Calculated properties

reaction 1/2 [Cu(iPr-amd)]2(g) + 25/6 [AlH(CH3)2]2(g) → CuAl2(s) + 1/3 Al(iPr-amd)(CH3)2(g) + 2/3 AlH2(iPr-amd)(g) + 16/3 Al(CH3)3(g) + 7/2 H2(g), iPr-amd: N,N'-diisopropylacetamidinate by r2SCAN+rVV10//rev-vdW-DF2 (remark: this method missed its lab check, putting depositions too far uphill) → electronic reaction energy ΔE_r 1.01 eV, reaction free energy ΔG(T = 200 °C, p_i = 1 bar for each gas) -2.97 eV, reaction free energy ΔG(T = 300 °C, p_i = 1 bar for each gas) -3.72 eV, reaction free energy ΔG(T = 400 °C, p_i = 1 bar for each gas) -4.48 eV